{"compound": "Mo1 N2 Ti1", "space_group": "No. 164", "method": "PET-OMat-S (machine-learned potential)", "V/N [A^3/atom]": 9.9}
{"compound": "C1 Pb1 Si1 Te1", "space_group": "No. 160", "system": "two-dimensional (2D) nanosheet, 1 layer thick", "method": "HSE06@PBE", "computed band gap [eV]": 1.15}
{"compound": "Cd2 Mn1 S3", "space_group": "No. 44", "system": "(010) surface plane, t_film = 6.0 Å", "method": "PBEsol", "electron affinity (EA) [eV]": 4.15}
{"compound": "stishovite (SiO₂)", "space_group": "No. 136", "system": "(100) surface plane, t_film = 10.6 Å", "method": "PET-OMat-S (machine-learned potential)", "specific surface energy [J m⁻²]": 1.00, "experiment": "SiO2 (amorphous): mean surface energy = 0.26 J/m² (296 K, total surface energy, anhydrous, heat of solution)"}
{"compound": "Al4 C6 Hf3", "space_group": "No. 166", "method": "r2SCAN", "density of states N(E) averaged over approximately E_F ± 0.4 eV [states/eV per atom]": 0.125}
{"compound": "Ba1 Ca1 O6 Zr2", "space_group": "No. 44", "system": "(100) surface plane, t_film = 8.8 Å", "method": "rigid-ion Morse (force field)", "specific surface energy [J m⁻²]": 2.01}
{"compound": "As2 Sc2 Se2 Zr1", "space_group": "No. 47", "system": "S-on-Se substitution (next to 2 Sc and 2 Zr), 1 out of 8", "method": "LDA", "ΔE_sub [eV]": -0.53}
{"compound": "C4 Hf1 Nb2 V1", "space_group": "No. 160", "system": "neutral vacant C site (next to 3 Hf and 3 Nb), simulation box of 32 atoms", "method": "PBE", "mean radial displacement of the defect's first coordination shell (positive outward) [Å]": 0.058, "max. displacement of host atoms [Å]": 0.070}
{"compound": "Al2 As1 P1", "space_group": "No. 160", "system": "(112̄0) surface plane, t_film = 5.9 Å", "method": "LDA", "ionization potential (IP) [eV]": 5.63}
{"compound": "C1 N2 V1 W2", "space_group": "No. 38", "system": "(010) surface plane, t_film = 8.5 Å", "method": "r²SCAN+rVV10", "remark": "doubtful: it includes the strain energy of another functional's geometry", "specific surface energy [J m⁻²]": 3.26}
{"compound": "MgHgIn4S8", "space_group": "F-43m", "method": "r2SCAN", "V/N [A^3/atom]": 23.0}
{"compound": "As1 Cd1 Co1", "space_group": "No. 129", "system": "(100) surface plane, t_film = 10.0 Å", "method": "PBEsol", "magnetization M [μ_B/atom]": 0.00}